According to DFT (r2SCAN), Y5Ga [P4/mmm] has a heat of formation of -0.2 eV atom⁻¹. At the DFT (r2SCAN) level, Li2InGaSe4 [I-4] shows a heat of formation of -1.1 eV atom⁻¹.